HSE06 ΔSCF on r2SCAN geometries gives a Ga atom (neighbours O at 1.80, 1.85 and 1.96 Å; H at 1.56 Å; nearest metal Zn at 2.81 Å; 1.56 Å from the defect) at interstitial H (charge -1; as H on metal; nearest metals Ga at 1.6 Å, In at 2.5 Å, In at 2.5 Å, Zn at 2.6 Å and Ga at 2.6 Å) in amorphous InGaZnO4 of low density (5.53 g/cm³) (remark: not checked against measurements; a learned potential made the glass; usually not the lowest form at this charge; without the cell's charged background, about 0.2 eV higher per unit of positive charge) a Ga 2p binding energy relative to the average for gallium in the defect-free film of -0.47 eV.